Compound  Symmetry  Case  Method  Remark  a_iso(⁹¹Zr) [MHz]
monoclinic ZrO2  P21/c  vacancy of Zr, charge -1, spin 1/2, about C1 symmetry, nucleus: Zr with 7 O at 2.06 to 2.28 Å, 5.8 Å from the atom with the most spin  PBEsol on HSE06 geometries  the state is in doubt; the isotropic part is numerically unsure by about 3 MHz; the isotropic part lacks core polarization  -1.27
HfZrO4  Pc  nitrogen incorporated on the oxygen sublattice, polar orthorhombic phase, Hf and Zr in alternate (001) planes, charge +2, spin 1/2, on the O site with 2 Hf and 1 Zr at a mean 2.11 Å, about C1 symmetry, nucleus: Zr with 7 O at 2.02 to 2.45 Å, 3.25 Å from the atom with the most spin  r²SCAN on HSE06 geometries  the isotropic part is numerically unsure by about 3 MHz; the isotropic part lacks core polarization; in a test radical the isotropic part was over 25% off the all-electron value  -13.2